Computed values

1. HfS<sub>3</sub>/PtSTe van der Waals heterostructure: r2SCAN+rVV10 with HSE06 band edges (remark: this method failed a lab check: barrier for holes) barrier height for holes going from PtSTe to HfS<sub>3</sub> 1.54 eV
2. WS<sub>2</sub>/BiClTe van der Waals heterostructure: r2SCAN+rVV10 with HSE06 band edges (remark: this method failed a lab check: barrier for holes) barrier height for holes going from BiClTe to WS<sub>2</sub> -0.121 eV
3. YOBr/In2Se3-down van der Waals heterostructure: r2SCAN+rVV10 with HSE06 band edges (remark: this method failed a lab check: barrier for holes) barrier height for holes going from In<sub>2</sub>Se<sub>3</sub>-down to YOBr 2.55 eV
4. MoTe2 on ZrSSe: r2SCAN+rVV10 with HSE06 band edges (remark: unreliable, as it has next to no gap; this method failed a lab check: barrier for holes) barrier height for holes going from ZrSSe to MoTe<sub>2</sub> -1.10 eV
5. WS2 on SnS2: r2SCAN+rVV10 with HSE06 band edges (remark: this method failed a lab check: barrier for holes) barrier height for holes going from SnS<sub>2</sub> to WS<sub>2</sub> -1.52 eV
6. InOBr/MoTe<sub>2</sub> van der Waals heterostructure: r2SCAN+rVV10 with HSE06 band edges (remark: this method failed a lab check: barrier for holes) barrier height for holes going from MoTe<sub>2</sub> to InOBr 2.84 eV
7. SnO/HgI<sub>2</sub> van der Waals heterostructure: r2SCAN+rVV10 with HSE06 band edges (remark: this method failed a lab check: barrier for holes) barrier height for holes going from HgI<sub>2</sub> to SnO -0.282 eV
8. CaI<sub>2</sub>/Cu<sub>2</sub>WS<sub>4</sub> van der Waals heterostructure: r2SCAN+rVV10 with HSE06 band edges (remark: this method failed a lab check: barrier for holes) barrier height for holes going from Cu<sub>2</sub>WS<sub>4</sub> to CaI<sub>2</sub> 0.744 eV
9. CF/PdSe<sub>2</sub> van der Waals heterostructure: r2SCAN+rVV10 with HSE06 band edges (remark: this method failed a lab check: barrier for holes) barrier height for holes going from PdSe<sub>2</sub> to CF 3.00 eV
10. MoSSe/WSi<sub>2</sub>N<sub>4</sub> van der Waals heterostructure: r2SCAN+rVV10 with HSE06 band edges (remark: this method failed a lab check: barrier for holes) barrier height for holes going from WSi<sub>2</sub>N<sub>4</sub> to MoSSe -0.138 eV
11. In2Se3-tet/GaTe van der Waals heterostructure: r2SCAN+rVV10 with HSE06 band edges (remark: this method failed a lab check: barrier for holes) barrier height for holes going from GaTe to In<sub>2</sub>Se<sub>3</sub>-tet -0.193 eV
12. PtTeS/WSe<sub>2</sub> van der Waals heterostructure: r2SCAN+rVV10 with HSE06 band edges (remark: unreliable, as it has next to no gap; this method failed a lab check: barrier for holes) barrier height for holes going from WSe<sub>2</sub> to PtTeS 1.05 eV